Task: estimate the PET-MAD-S 1.6 (machine-learned potential) result for RbAgAlF6 (C2).
Answer: lowest optical phonon frequency at Γ (imaginary shown as negative) 41.68 cm^-1

Task: estimate the hybrid DFT (HSE06) result for Ge$_{4}$HfMo (#12) (remark: without LO-TO splitting).
Answer: highest-frequency Γ mode without LO–TO splitting 234 cm^-1

Q: What does MS-B86bl give for CGaOY (#186)?
A: The CBM effective mass is 0.60 m_e.

Q: What does DFT (PBEsol) give for AgCuO$_{2}$ (#53)?
A: The D(E) averaged from about 0.2 eV below to about 0.2 eV above E$_{F}$ is 0.502 states/eV per atom and the relative energy E$_{rel}$ (reference: Pmmm structure) is 20.93 meV atom⁻¹.

Task: estimate the DFT (LDA) result for NiTi$_{2}$W (#225) ([001] axis strained uniaxially by +0.5%).
Answer: D(E) averaged from about 0.2 eV below to about 0.2 eV above E$_{F}$ 0.480 states/eV per atom, mean Fermi speed 3.182 10⁵ m/s, E$_{strain}$ 0.238 meV atom⁻¹ and σ (uniaxial, tension positive) 1.165 GPa

Task: estimate the DFT (PBEsol) result for AgSiY (#186).
Answer: D(E) averaged from about 0.2 eV below to about 0.2 eV above E$_{F}$ 0.181 states/eV per atom, G$_{VRH}$ 56.55 GPa, isotropic Young's modulus in the Voigt–Reuss–Hill (VRH) scheme 142.2 GPa, single-crystal elastic constant C11 189.2 GPa, single-crystal elastic constant C12 80.23 GPa and single-crystal elastic constant C13 61.19 GPa

Q: What does hybrid DFT (HSE06) give for ScNbCo4 (F-43m) (+1% biaxial strain in the (110) plane) (remark: without LO-TO splitting)?
A: The highest-frequency Γ mode without LO–TO splitting is 342 cm^-1.

Task: estimate the OFR2 result for AgCo$_{2}$Ru (#156).
Answer: E$_{form}$ 0.3 eV per atom

Q: What does DFT (PBEsol) give for MgPb$_{2}$Se$_{4}$Sn (#10)?
A: The Debye temperature derived from elastic moduli is 228.8 K.

Q: What does PET-OMAD-S (machine-learned potential) give for Ba2Ta2O7 (C2/m)?
A: The bulk modulus B is 78 GPa.

Task: estimate the rVV10 result for BaCu$_{2}$GeS$_{3}$Se (#1).
Answer: calculated minimum direct band gap 0.831 eV

Task: estimate the PET-OMAD-S+D3(BJ) (machine-learned potential) result for BeCdHgSe$_{3}$ (#8).
Answer: E$_{form}$ -0.4 eV per atom

Task: estimate the PET-MAD-S 1.6 (machine-learned potential) result for K3RbMg4Bi4 (I4mm).
Answer: E$_{form}$ -0.6 eV per atom

Task: estimate the SevenNet-0+D3(BJ) (machine-learned potential) result for Ag$_{2}$Br$_{3}$Cs (#71).
Answer: G$_{VRH}$ 7.34 GPa, isotropic Young's modulus in the Voigt–Reuss–Hill (VRH) scheme 20.04 GPa, Voigt-Reuss-Hill Poisson ratio ν$_{VRH}$ 0.365, longitudinal acoustic velocity (polycrystalline average) 2.591 km s⁻¹, polycrystalline transverse sound velocity 1.193 km s⁻¹ and Debye temperature derived from elastic moduli 126.6 K

Task: estimate the PET-OMat-S (machine-learned potential) result for Ge$_{2}$SiSnTe$_{8}$ (#81) (remark: doubtful: it relaxed to a cell whose proportions differ from the given one's by over 8%).
Answer: volume 38 A^3/atom

Task: estimate the TASK result for CsF$_{6}$Rb$_{2}$Rh (#148) (remark: doubtful).
Answer: CBM effective mass 4.00 m_e

Q: What does r²SCAN+rVV10+SOC give for BiCl$_{6}$MgTl (#149) (-1.2% equibiaxial strain in (11-20))?
A: The E$_{strain}$ is 0.453 meV atom⁻¹ and the mean in-plane normal stress in the tension-positive convention is -0.195 GPa.

Task: estimate the MACE-MPA-0 (machine-learned potential) result for CuSn$_{3}$Sr (#107).
Answer: E$_{form}$ -0.3 eV per atom

Task: estimate the AM05 result for NaInS2 (P3m1).
Answer: E$_{form}$ -0.8 eV per atom

Q: What does DFT (r2SCAN) give for CuGaGe$_{2}$O$_{6}$ (#146) (cell parameters taken from CuGaSn$_{2}$O$_{6}$) (remark: without LO-TO splitting)?
A: The highest-frequency Γ mode without LO–TO splitting is 587 cm^-1.

Q: What does r²SCAN+rVV10 give for BrSi$_{2}$ (#166) (cell parameters taken from Si$_{2}$Cl)?
A: The mean nearest-neighbor separation is 2.250 Å and the mean distance between the Br site and its first-shell neighbors is 2.213 Å.

Q: What does LDA (VWN) give for epsilon-Cu3Sn (Pmmn) (+0.8% biaxial strain in the (001) plane)?
A: The D(E) averaged from about 0.2 eV below to about 0.2 eV above E$_{F}$ is 0.266 states/eV per atom.

Task: estimate the DFT (r2SCAN) result for BaGa$_{3}$La$_{2}$ (#123).
Answer: D(E) averaged from about 0.2 eV below to about 0.2 eV above E$_{F}$ 0.644 states/eV per atom

Task: estimate the SevenNet-l3i5 (machine-learned potential) result for BCa$_{2}$Ir (#160).
Answer: G$_{VRH}$ 13.10 GPa, isotropic Young's modulus in the Voigt–Reuss–Hill (VRH) scheme 35.04 GPa, single-crystal elastic constant C11 97.54 GPa, single-crystal elastic constant C12 55.38 GPa, single-crystal elastic constant C13 5.93 GPa and single-crystal elastic constant C33 42.95 GPa